Rh1 S4 Sb3 Se4 in C2/m, #12 by LAK (remark: doubtful: it includes the strain energy of another functional's geometry) → energy of mixing from RhSb3S8 and RhSb3Se8 in the R-3m structure 5.067 meV/atom